- gas-phase insertion pathway from NbBr<sub>5</sub> + SiCl<sub>2</sub> to Nb(SiBrCl<sub>2</sub>)Br<sub>4</sub>: ωB97X-D3(BJ) Nb-Br distance (broken bond, in the product) 2.97 Å, Nb-Br Mayer bond order (broken bond, in the product) 0.39, Nb-Si distance (new bond in the product) 2.56 Å, Nb-Si Mayer bond order (new bond in the product) 0.91, Si-Br distance (new bond in the product) 2.25 Å, Si-Br Mayer bond order (new bond in the product) 0.98
- the product complex of the gas-phase abstraction NbBr5 + SiCl3 → NbBr4 + SiBrCl3, doublet: ωB97X-D3(BJ) Nb-Br distance (bond that the reaction breaks) 2.93 Å, Nb-Br Mayer bond order (bond that the reaction breaks) 0.30, Si-Br distance (bond that the reaction forms) 2.21 Å, Si-Br Mayer bond order (bond that the reaction forms) 1.09
- transition state of the gas-phase ligand metathesis of NbBr<sub>5</sub> with Al(C<sub>2</sub>H<sub>5</sub>)<sub>3</sub> yielding Nb(C<sub>2</sub>H<sub>5</sub>)Br<sub>4</sub> and Al(C<sub>2</sub>H<sub>5</sub>)<sub>2</sub>Br, singlet PES, step 2/2: ωB97X-D3(BJ) Nb-Br distance (bond that the reaction breaks) 2.83 Å, Nb-Br Mayer bond order (bond that the reaction breaks) 0.51, Al-C distance (bond that the reaction breaks) 2.61 Å, Al-C Mayer bond order (bond that the reaction breaks) 0.11, Nb-C distance (bond that the reaction forms) 2.23 Å, Nb-C Mayer bond order (bond that the reaction forms) 0.94
- abstraction NbBr<sub>5</sub>(g) + SiCl<sub>3</sub>(g) → NbBr<sub>4</sub>(g) + SiBrCl<sub>3</sub>(g): ωB97X-D3(BJ) Nb-Br distance (reacting bond in the first reactant) 2.45 Å, Nb-Br Mayer bond order (reacting bond in the first reactant) 1.16, Hirshfeld charge on the Nb in the first reactant 0.61 e
- pre-reactive complex for gas-phase ligand exchange between NbBr<sub>5</sub> and AlI<sub>3</sub> to form NbBr<sub>4</sub>I and AlBrI<sub>2</sub>, calculated as a singlet: ωB97X-D3(BJ) Nb-Br distance (bond that the reaction breaks) 2.63 Å, Nb-Br Mayer bond order (bond that the reaction breaks) 0.71, Al-I distance (bond that the reaction breaks) 2.47 Å, Al-I Mayer bond order (bond that the reaction breaks) 1.13, Nb-I distance (bond that the reaction forms) 4.46 Å, Nb-I Mayer bond order (bond that the reaction forms) 0.03
- gaseous NbBr4: PBE0-D3(BJ) Nb-Br distance (centre to ligand) 2.410 Å, intrinsic atomic orbital charge on the central Nb 1.01 e, Bader charge on the central Nb 1.91 e
- product complex of the vapor-phase ligand redistribution NbBr<sub>5</sub> + AlH(CH<sub>3</sub>)<sub>2</sub> → NbHBr<sub>4</sub> + Al(CH<sub>3</sub>)<sub>2</sub>Br, calculated as a singlet: ωB97X-D3(BJ) Nb-Br distance (bond that the reaction breaks) 2.70 Å, Nb-Br Mayer bond order (bond that the reaction breaks) 0.65, Al-H distance (bond that the reaction breaks) 2.90 Å, Al-H Mayer bond order (bond that the reaction breaks) 0.00, Nb-H distance (bond that the reaction forms) 1.71 Å, Nb-H Mayer bond order (bond that the reaction forms) 0.92